Al₂PAs [Cm], under 6 GPa | PBE0 | calculated band gap: 2.7 eV
NaCsF₂ [R3̄m] | GW (G₀W₀@PBE) | calculated band gap: 8.6 eV
1T-hafnium diselenide [P3̄m1], +2.25% [112̄0]/[0001] shear strain | GW (G₀W₀@PBE) | calculated band gap: 0.9 eV [observed: unstrained HfSe2 (CdI2 type, P-3m1): band gap 1.13 eV (indirect, optical absorption)]
HfZrO4 [Pmmn], +1% biaxial strain in the (001) plane | HSE06@PBE | calculated band gap: 6.1 eV